{"compound": "rock-salt MgO:(Sc,N) with 1 Sc_Mg and 1 N_O in 16 formula units", "system": "zero-stress geometry in I4mm, lowest-energy atomic arrangement found, axes chosen so that apc ≤ bpc ≤ cpc", "method": "PBEsol on r²SCAN+rVV10 geometries", "remark": "not checked against measurements", "mean Born effective charge of O along a [e]": -2.06, "mean Born effective charge of O along b [e]": -2.06, "mean Born effective charge of O along c [e]": -2.03, "mean Born effective charge of N along a [e]": -2.04, "mean Born effective charge of N along b [e]": -2.04, "mean Born effective charge of N along c [e]": -3.02}
{"compound": "perovskite BaTiO₃:K,Ta with 1 K_Ba and 1 Ta_Ti per 8 formula units", "system": "one fully relaxed SQS supercell, Cm symmetry, apc ≤ bpc ≤ cpc", "method": "PBEsol on r²SCAN+rVV10 geometries", "remark": "not checked against measurements", "mean Born effective charge of O along a [e]": -3.00, "mean Born effective charge of O along b [e]": -3.00, "mean Born effective charge of O along c [e]": -2.99}
{"compound": "antimony-doped TiO₂ (anatase) with titanium vacancies (Ti sites per 12 f.u.: 4 substituted, 1 empty)", "system": "lowest-energy configuration found, zero stress, space group P1, axes of the ideal anatase cell with a ≤ b", "method": "PBEsol on r²SCAN+rVV10 geometries", "remark": "not checked against measurements", "mean Born effective charge of O along a [e]": -2.49, "mean Born effective charge of O along b [e]": -2.51, "mean Born effective charge of O along c [e]": -2.29}
{"compound": "rock-salt SrO supercell with 4 of its 16 Sr atoms replaced by Be", "system": "single stress-free SQS cell, P1, axes apc ≤ bpc ≤ cpc", "method": "PBEsol on r²SCAN+rVV10 geometries", "remark": "not checked against measurements", "mean Born effective charge of O along a [e]": -2.21, "mean Born effective charge of O along b [e]": -2.23, "mean Born effective charge of O along c [e]": -2.12}